DFT results

## monoclinic HfO2 (P21/c), Ni on Hf's site, net spin 2 μB at charge +2 and 1 μB at charge +1
DFT-r2SCAN results
remark: the same atoms are lower as another defect; one charge would lose its carrier to a band; such values missed their lab check
effective phonon energy ħΩ in charge state +2, along the +2/+1 configuration coordinate: 22 meV
Franck–Condon relaxation energy in charge state +1 after a vertical transition from charge state +2: 0.62 eV
Huang–Rhys S of the final charge state +1 after a vertical transition at the geometry of charge state +2: 15
effective phonon energy ħΩ in charge state +1, along the +2/+1 configuration coordinate: 28 meV
emission FWHM at 0 K for electron capture in charge state +2: 0.40 eV